Computed values

With TASK on r2SCAN+rVV10 geometries, we obtain for the W/o-Hf0.5Zr0.5O2/W stack in short circuit ((001)-oriented Pca2_1 film, (110)-oriented metal) (8 cation planes thick, ordered alloy, bcc W strained to fit the film, abrupt single-domain model, polarization counted from cubic fluorite, with 1/2 O removed and 1/2 F added for each outermost cation at its top interface) (remark: not checked against measurements; such voltages were far off in lab checks, mostly with the wrong sign) a built-in bias from the top-minus-bottom electron barrier difference at zero electric displacement of -0.15 V.

With r2SCAN+rVV10, we obtain for a polar Pca2_1 ZrO2(001) slab between the Ti faces of two TiN(111) electrodes shorted together (8 cation planes thick, rock-salt TiN strained to fit the film, abrupt single-domain model, polarization counted from cubic fluorite, with 1/2 O removed and 1/2 F added for each outermost cation at its top interface) (remark: not checked against measurements; a band edge is near the Fermi level in r2SCAN+rVV10, so carriers may spill into the film; electrons in the film probably pin an interface's barrier; such voltages were far off in lab checks, mostly with the wrong sign) a built-in bias from the top-minus-bottom electron barrier difference at zero electric displacement of 0.18 V.